Calculated properties

At the r2SCAN+SOC level, NbRe3 (P42/mmc) shows a mean density of states in a window of roughly ±0.2 eV centred on E_F of 0.787 states/eV per atom.